Q: What does PET-MAD (a learned potential, unrelaxed) give for wide model 1 of the a-Ti<sub>0.50</sub>(Si,Ge)0.50/Si<sub>0.5</sub>Ge<sub>0.5</sub> interface with S_Ge in plane 3 (site 8, first shell of 3 Ge and 1 Si)?
A: The segregation energy relative to the bulk is -0.64 eV.

Task: estimate the MP2 (PySCF) result for CF<sub>3</sub>COF elimination from (H<sub>3</sub>SiO)<sub>3</sub>Si–OCF<sub>2</sub>CF<sub>3</sub>.
Answer: reaction barrier height ΔE‡ 1.595 eV and ΔE -0.028 eV

Task: estimate the PET-MAD (a learned potential) result for the Σ9(221) GB in Cu.
Answer: grain boundary energy 0.876 J m-2 and excess volume ΔV/A 0.253 angstrom

Task: estimate the HSE06 hybrid DFT result for P hopping along Si³⁺-S(for O)-Si⁴⁺ at a Si(001)/SiO2 interface, model B (across 10: Si-O-Si 138°) with charge +1.
Answer: final-state energy relative to the initial state of the hop 0.155 eV and migration barrier 0.418 eV